{"compound": "BaTa2As2O11", "space_group": "R-3m", "method": "r2SCAN meta-GGA", "remark": "without LO-TO splitting", "top zone-centre optical mode [cm-1]": 1067}
{"compound": "TiCu", "space_group": "Cmmm", "method": "HISS", "electronic density of states near the Fermi level (within about 0.4 eV) [states/eV per atom]": 0.679}
{"compound": "Ge2As2O", "space_group": "Cmc21", "method": "SevenNet-l3i5 (machine-learned potential)", "Hill shear modulus [GPa]": 11.12, "VRH Young's modulus [GPa]": 27.69, "ν (Hill average)": 0.245, "longitudinal sound velocity vl (polycrystalline) [km/s]": 2.738, "transverse elastic wave velocity in the polycrystal [km/s]": 1.590, "Debye temperature from elastic constants [K]": 183.4}
{"compound": "BaTiP2", "space_group": "R-3m", "method": "OFR2", "electronic density of states near the Fermi level (within about 0.2 eV) [states/eV per atom]": 0.243, "Fermi-surface average of vF [10⁵ m/s]": 4.880}